Calculated properties

According to HISS, TiMgN$_2$(11$\bar{2}$0) (R$\bar{3}$m) (10.5 Å film) has a calculated direct band gap of 2.135 eV.